At the r2SCAN level, Al1 Au2 Sr2 (Fdd2, no. 43) shows a formation energy from the elements of -0.71 eV atom⁻¹.

According to r2SCAN, Ca1 Hg1 O2(11-20) (P6_3/mmc, no. 194) (5.3-Å-thick slab) has a valence band maximum below the vacuum level of 4.69 eV.